With a collision-limit estimate on r²SCAN-D4//PBE0-D3(BJ), we obtain for the gas-phase reaction Zr(OH)2 → Zr(OH) + OH (remark: not checked against measurements; a ground state's spin is unsure) a log10 of an upper bound on the high-pressure rate constant in s⁻¹ (200 °C) of -41.9, a log10 of an upper bound on the high-pressure rate constant in s⁻¹ (300 °C) of -31.5 and a log10 of an upper bound on the high-pressure rate constant in s⁻¹ (400 °C) of -24.3.
With a collision-limit estimate on PBE0-D3(BJ), we obtain for the gas-phase reaction SnH2(PH3) → SnH2 + PH3 (remark: not checked against measurements) a log10 of an upper bound on the high-pressure rate constant in s⁻¹ (200 °C) of 8.2, a log10 of an upper bound on the high-pressure rate constant in s⁻¹ (300 °C) of 9.6 and a log10 of an upper bound on the high-pressure rate constant in s⁻¹ (400 °C) of 10.5.
With a collision-limit estimate on r²SCAN-D4//PBE0-D3(BJ), we obtain for the gas-phase reaction Cu(OAc)2 → Cu(OAc) + OAc (remark: not checked against measurements) a log10 of an upper bound on the high-pressure rate constant in s⁻¹ (200 °C) of -21.1, a log10 of an upper bound on the high-pressure rate constant in s⁻¹ (300 °C) of -13.9 and a log10 of an upper bound on the high-pressure rate constant in s⁻¹ (400 °C) of -8.9.
Calculations on the gas-phase reaction NiCl2(OH2) → NiCl2 + H2O with a collision-limit estimate on ωB97M-V//PBE0-D3(BJ) (remark: not checked against measurements) yield a log10 of an upper bound on the high-pressure rate constant in s⁻¹ (200 °C) of 7.3, a log10 of an upper bound on the high-pressure rate constant in s⁻¹ (300 °C) of 8.8 and a log10 of an upper bound on the high-pressure rate constant in s⁻¹ (400 °C) of 9.7.
With a collision-limit estimate on CCSD(T)//PBE0-D3(BJ), we obtain for the gas-phase reaction SiH2Et2 → SiHEt2 + H (remark: not checked against measurements) a log10 of an upper bound on the high-pressure rate constant in s⁻¹ (200 °C) of -25.9, a log10 of an upper bound on the high-pressure rate constant in s⁻¹ (300 °C) of -18.4 and a log10 of an upper bound on the high-pressure rate constant in s⁻¹ (400 °C) of -13.1.
Calculations on the gas-phase reaction WO → W + O with a collision-limit estimate on ωB97M-V//PBE0-D3(BJ) (remark: not checked against measurements; spin-orbit coupling is treated only roughly; a ground state's spin is unsure) yield a log10 of an upper bound on the high-pressure rate constant in s⁻¹ (200 °C) of -60.2, a log10 of an upper bound on the high-pressure rate constant in s⁻¹ (300 °C) of -46.8 and a log10 of an upper bound on the high-pressure rate constant in s⁻¹ (400 °C) of -37.5.
With a collision-limit estimate on r²SCAN-D4//PBE0-D3(BJ), we obtain for the gas-phase reaction Cu(hfac)(SMe2) → Cu(hfac) + Me2S (hfac: hexafluoroacetylacetonato) (remark: not checked against measurements) a log10 of an upper bound on the high-pressure rate constant in s⁻¹ (200 °C) of -0.7, a log10 of an upper bound on the high-pressure rate constant in s⁻¹ (300 °C) of 2.5 and a log10 of an upper bound on the high-pressure rate constant in s⁻¹ (400 °C) of 4.8.
Calculations on the gas-phase reaction Ti(OMe)3(OiPr) → Ti(OMe)2(OiPr) + OMe with a collision-limit estimate on CCSD(T)//PBE0-D3(BJ) (remark: not checked against measurements) yield a log10 of an upper bound on the high-pressure rate constant in s⁻¹ (200 °C) of -24.0, a log10 of an upper bound on the high-pressure rate constant in s⁻¹ (300 °C) of -16.3 and a log10 of an upper bound on the high-pressure rate constant in s⁻¹ (400 °C) of -10.9.
Calculations on the gas-phase reaction ZrCp(NMe2)3 → ZrCp(NMe2)2 + NMe2 with a collision-limit estimate on ωB97M-V//PBE0-D3(BJ) (remark: not checked against measurements) yield a log10 of an upper bound on the high-pressure rate constant in s⁻¹ (200 °C) of -18.0, a log10 of an upper bound on the high-pressure rate constant in s⁻¹ (300 °C) of -11.4 and a log10 of an upper bound on the high-pressure rate constant in s⁻¹ (400 °C) of -6.8.
With a collision-limit estimate on ωB97M(2)//PBE0-D3(BJ), we obtain for the gas-phase reaction Nb(O)H3 → Nb(O)H2 + H (remark: not checked against measurements) a log10 of an upper bound on the high-pressure rate constant in s⁻¹ (200 °C) of -14.6, a log10 of an upper bound on the high-pressure rate constant in s⁻¹ (300 °C) of -9.1 and a log10 of an upper bound on the high-pressure rate constant in s⁻¹ (400 °C) of -5.2.
Calculations on the gas-phase reaction Sn(NiPr2)4 → Sn(NiPr2)3 + NiPr2 with a collision-limit estimate on PBE0-D3(BJ) (remark: not checked against measurements) yield a log10 of an upper bound on the high-pressure rate constant in s⁻¹ (200 °C) of 2.5, a log10 of an upper bound on the high-pressure rate constant in s⁻¹ (300 °C) of 5.9 and a log10 of an upper bound on the high-pressure rate constant in s⁻¹ (400 °C) of 8.2.
With a collision-limit estimate on r²SCAN-D4//PBE0-D3(BJ), we obtain for the gas-phase reaction Cu(hfac)(CNMe) → Cu(hfac) + CNMe (CNMe: methyl isocyanide, hfac: hexafluoroacetylacetonato) (remark: not checked against measurements) a log10 of an upper bound on the high-pressure rate constant in s⁻¹ (200 °C) of -8.4, a log10 of an upper bound on the high-pressure rate constant in s⁻¹ (300 °C) of -3.9 and a log10 of an upper bound on the high-pressure rate constant in s⁻¹ (400 °C) of -0.8.
With a collision-limit estimate on CCSD(T)//PBE0-D3(BJ), we obtain for the gas-phase reaction GaCl3(NHMe2) → GaCl3 + HNMe2 (remark: not checked against measurements) a log10 of an upper bound on the high-pressure rate constant in s⁻¹ (200 °C) of 0.7, a log10 of an upper bound on the high-pressure rate constant in s⁻¹ (300 °C) of 3.8 and a log10 of an upper bound on the high-pressure rate constant in s⁻¹ (400 °C) of 5.9.
With a collision-limit estimate on ωB97M(2)//PBE0-D3(BJ), we obtain for the gas-phase reaction Sb(CF3)Cl2 → SbCl2 + CF3 (remark: not checked against measurements) a log10 of an upper bound on the high-pressure rate constant in s⁻¹ (200 °C) of -5.7, a log10 of an upper bound on the high-pressure rate constant in s⁻¹ (300 °C) of -1.4 and a log10 of an upper bound on the high-pressure rate constant in s⁻¹ (400 °C) of 1.6.
With a collision-limit estimate on r²SCAN-D4//PBE0-D3(BJ), we obtain for the gas-phase reaction Sb(nPr)3 → Sb(nPr)2 + nPr (remark: not checked against measurements) a log10 of an upper bound on the high-pressure rate constant in s⁻¹ (200 °C) of -2.9, a log10 of an upper bound on the high-pressure rate constant in s⁻¹ (300 °C) of 1.2 and a log10 of an upper bound on the high-pressure rate constant in s⁻¹ (400 °C) of 4.1.
With a collision-limit estimate on r²SCAN-D4//PBE0-D3(BJ), we obtain for the gas-phase reaction SeH(OiPr) → SeH + OiPr (remark: not checked against measurements) a log10 of an upper bound on the high-pressure rate constant in s⁻¹ (200 °C) of -4.7, a log10 of an upper bound on the high-pressure rate constant in s⁻¹ (300 °C) of -0.8 and a log10 of an upper bound on the high-pressure rate constant in s⁻¹ (400 °C) of 2.0.
Calculations on the gas-phase reaction NbMeCl4 → NbCl4 + Me with a collision-limit estimate on CCSD(T)//PBE0-D3(BJ) (remark: not checked against measurements) yield a log10 of an upper bound on the high-pressure rate constant in s⁻¹ (200 °C) of -0.1, a log10 of an upper bound on the high-pressure rate constant in s⁻¹ (300 °C) of 3.1 and a log10 of an upper bound on the high-pressure rate constant in s⁻¹ (400 °C) of 5.3.
Calculations on the gas-phase reaction MoFCl4 → MoFCl3 + Cl with a collision-limit estimate on ωB97M(2)//PBE0-D3(BJ) (remark: not checked against measurements) yield a log10 of an upper bound on the high-pressure rate constant in s⁻¹ (200 °C) of -5.8, a log10 of an upper bound on the high-pressure rate constant in s⁻¹ (300 °C) of -1.8 and a log10 of an upper bound on the high-pressure rate constant in s⁻¹ (400 °C) of 1.0.
With a collision-limit estimate on r²SCAN-D4//PBE0-D3(BJ), we obtain for the gas-phase reaction BBr3(NCMe) → BBr3 + MeCN (NCMe: acetonitrile) (remark: not checked against measurements) a log10 of an upper bound on the high-pressure rate constant in s⁻¹ (200 °C) of 12.6.
With a collision-limit estimate on r²SCAN-D4//PBE0-D3(BJ), we obtain for the gas-phase reaction SiMe2(NMe2)2 → SiMe2(NMe2) + NMe2 (remark: not checked against measurements) a log10 of an upper bound on the high-pressure rate constant in s⁻¹ (200 °C) of -19.6, a log10 of an upper bound on the high-pressure rate constant in s⁻¹ (300 °C) of -12.7 and a log10 of an upper bound on the high-pressure rate constant in s⁻¹ (400 °C) of -7.8.
With a collision-limit estimate on r²SCAN-D4//PBE0-D3(BJ), we obtain for the gas-phase reaction [SrI2]2 → 2 SrI2 (remark: not checked against measurements) a log10 of an upper bound on the high-pressure rate constant in s⁻¹ (200 °C) of -4.1, a log10 of an upper bound on the high-pressure rate constant in s⁻¹ (300 °C) of -0.1 and a log10 of an upper bound on the high-pressure rate constant in s⁻¹ (400 °C) of 2.8.
With a collision-limit estimate on ωB97M-V//PBE0-D3(BJ), we obtain for the gas-phase reaction TaF5(NH2Me) → TaF5 + MeNH2 (remark: not checked against measurements) a log10 of an upper bound on the high-pressure rate constant in s⁻¹ (200 °C) of 2.1, a log10 of an upper bound on the high-pressure rate constant in s⁻¹ (300 °C) of 4.9 and a log10 of an upper bound on the high-pressure rate constant in s⁻¹ (400 °C) of 6.7.
With a collision-limit estimate on CCSD(T)//PBE0-D3(BJ), we obtain for the gas-phase reaction YCl3(OH2) → YCl3 + H2O (remark: not checked against measurements) a log10 of an upper bound on the high-pressure rate constant in s⁻¹ (200 °C) of 3.5, a log10 of an upper bound on the high-pressure rate constant in s⁻¹ (300 °C) of 5.7 and a log10 of an upper bound on the high-pressure rate constant in s⁻¹ (400 °C) of 7.3.
Calculations on the gas-phase reaction Si(CH2SiMe3)(NMe2)3 → Si(NMe2)3 + CH2SiMe3 with a collision-limit estimate on ωB97M(2)//PBE0-D3(BJ) (remark: not checked against measurements) yield a log10 of an upper bound on the high-pressure rate constant in s⁻¹ (200 °C) of -21.4, a log10 of an upper bound on the high-pressure rate constant in s⁻¹ (300 °C) of -13.8 and a log10 of an upper bound on the high-pressure rate constant in s⁻¹ (400 °C) of -8.5.